DFT results

Calculations on ordered NbS$_{1.25}$Se$_{0.75}$ [P3m1] with r²SCAN+D3(BJ) (remark: doubtful: the average over energy may be far from the value at the Fermi level itself, and can even change the other way) yield a DOS within ~0.4 eV of E$_{F}$ of 0.673 states/eV per atom.